DFT results

compound, symmetry, case, functional, remark, result
tetragonal Er₂Fe₃CoSi₄, P4̄m2, -, PBE, -, energy of formation -0.73 eV per atom
alpha-sodium disulfide, P6̄2m, uniaxial strain ∥ [112̄0]: +3%, PBE, doubtful: it includes the strain energy of another functional's geometry, energy relative to the unstrained cell 0.680 meV/atom
hexagonal Ca₃Ag₃As₂P, P6̄2c, -, PBEsol, -, energy relative to the P-62m order -4.442 meV/atom
rhombohedral MnSnS₃, R3, -, MACE-MPA-0 (machine-learned potential), without LO-TO splitting, top optical phonon 268 cm⁻¹